First-principles data

DFT-r2SCAN gives Cr on Hf's site in monoclinic HfO2 in P21/c (net spin 2 μB at charge +2 and 1 μB at charge +1) (remark: the same atoms are lower as another defect; the spin is unsure; one charge would lose its carrier to a band; such values missed their lab check) an effective phonon frequency ħΩ for charge state +2 in the +2/+1 configuration coordinate diagram of 22 meV, an E_rel (q = +1, from the q = +2 geometry) of 0.89 eV, a S (q = +1, from the q = +2 geometry) of 24, an effective phonon frequency ħΩ for charge state +1 in the +2/+1 configuration coordinate diagram of 29 meV and a full width at half maximum of the emission band at 0 K for electron capture at charge +2 of 0.48 eV.